We ran PBEsol on r2SCAN+rVV10 geometries on (0001)-oriented WZ AlN between two shorted SrRuO<sub>3</sub>(001) electrodes terminated by RuO<sub>2</sub> planes (8 cation planes thick, cubic perovskite SrRuO3 strained to fit the film, single domain) (remark: not checked against measurements; an electrode reconstructed; an interface reacted; sensitive to spin) and found that its out-of-plane electric field in the film (negative if it opposes the polarization) is -4.3 MV/cm. We ran r2SCAN on HSE06 geometries on a tin–fluorine defect pair (Sn<sub>Si</sub>–F<sub>O</sub>) in quartz (SiO<sub>2</sub>) (P3<sub>2</sub>21) (charge 0, spin 1/2, about C1 symmetry, nucleus: O with 2 Si at 1.62 to 1.63 Å, 2.75 Å from the atom with the most spin) (remark: in a test radical the isotropic part was over 25% off the all-electron value) and found that its isotropic ¹⁷O hyperfine coupling a is -79.4 MHz and its axial ¹⁷O hyperfine coupling b (A∥ = a + 2b) is -10.2 MHz. We ran PW6B95-D3(BJ)//ωB97X-D3(BJ) on the gas-phase abstraction Ru(cymene)(chd) + OH → Ru(cyclo[C(CH(CH3)2)CHCHC(CH2)CHCH])(chd) + H2O (chd: 1,3-cyclohexadiene, cymene: p-cymene) (remark: the same calculation in ωB97M-V missed its lab check on transition metals' reaction enthalpies) and found that its reaction enthalpy at 298 K is -113.6 kJ/mol. We ran optB88-vdW//PBE0-D3(BJ) on the gas-phase reaction CHCCHCHCHO → CHCCHCHCO + H and found that its reaction enthalpy at 298 K is 331.3 kJ/mol. When the deprotonation of [Zr(HPO<sub>4</sub>)(OH)<sub>2</sub>(H<sub>2</sub>O)<sub>3</sub>] to [Zr(HPO<sub>4</sub>)(OH)<sub>3</sub>(H<sub>2</sub>O)<sub>2</sub>]⁻ and H⁺ in aqueous solution (ligand, in any protonation state: phosphate) is calculated with PBE0-D3(BJ)/SMD//B3LYP-D4 with 12 explicit outer waters (remark: the same calculation in ωB97M-V/SMD missed its lab check; the method's mean absolute error on like measurements is 2.2 log units), the pKa at 25 °C is 2.7. When the removal of one surface atom as ZnF2(g) on rearranged form of fluorinated wurtzite ZnO(10-10), with F, after adsorbing 0.7 HF per nm² (1.34 nm² cell) is calculated with HSE06//r2SCAN+rVV10 (remark: not checked against measurements; a rebuilt layer, which a real surface needn't reach; an upper bound), the removal energy (at the easiest site found, with any ligands taken from the surface) is 2.84 eV. When a bilayer of H-MoSTe (S-Mo-Te from the bottom) on MoSe2 sliding from AbA BcB to AbA CaC stacking (stacking notation starts at the bottom, capitals mark anions, common in-plane lattice imposed on the layers) is calculated with LDA (remark: not checked against measurements; the LDA lacks long-range dispersion), the interlayer binding energy (in AbA BcB stacking) is 14.79 meV/Å². We ran r2SCAN with semicore states on an O atom (bonded to 2 Ga and 2 Zn at 1.86 to 2.49 Å) in a-Ga-Zn-O (cation ratio Ga:Zn = 2:1) (melt-quench model no. 2, without defects) (remark: such values missed their lab check; a learned potential made the glass) and found that its quadrupole coupling C_Q of ¹⁷O is 5.49 MHz. We ran transition-state theory on ωB97M-V//PBE0-D3(BJ) with Lindemann falloff on the gas-phase reaction Al(CH3)2F → Al(CH2)F + CH4 (remark: this method missed its lab check on main-group rates) and found that its log10 of the rate constant in s⁻¹ (300 °C, in 100 Pa of N2) is -18.7. When wurtzite AlN with Ca on 8.33% of the cation sites and Ti on 8.33% of the cation sites (stress-free, one quasi-random Al40Ca4Ti4N48 cell) is calculated with r2SCAN+rVV10, the longitudinal sound speed along c at open circuit is 9.92 km/s. We ran ωB97M-V/C-PCM//B3LYP-D4 with no outer waters on the reaction of [Fe(H<sub>2</sub>O)<sub>6</sub>]²⁺ with CH<sub>2</sub>N<sub>5</sub>⁻ in water to give [Fe(CH<sub>2</sub>N<sub>5</sub>)(H<sub>2</sub>O)<sub>5</sub>]⁺ and H<sub>2</sub>O (ligand, in any protonation state: 5-aminotetrazolate) (remark: the same calculation in ωB97M-V/SMD missed its lab check) and found that its log10 of the binding constant at 25 °C is 6.3. When the reaction O-H* + GaCl3 → O-GaCl2* + HCl at a full inhibitor layer of (dimethylamino)trimethylsilane (bound by SiMe3(NMe2) + H* → SiC3H9* + C2H7N; 2.7 per nm²), less one molecule per cell, on OH-terminated amorphous Al<sub>2</sub>O<sub>3</sub> (7.2 OH nm⁻²) (10 Pa gas pressure, 1.11 nm² cell) is calculated with transition-state theory on HSE06-D3(BJ)//r2SCAN+rVV10 (remark: not checked against measurements; from a constrained structure, not a true saddle; one patch of a glass that a learned potential made; the slab has a lower form; the true top may be higher; with estimated vibrations), the log10 of the net rate per site in s⁻¹, ignoring competing reactions (150 °C) is -3.0, the log10 of the net rate per site in s⁻¹, ignoring competing reactions (250 °C) is 0.1 and the log10 of the net rate per site in s⁻¹, ignoring competing reactions (350 °C) is 2.1.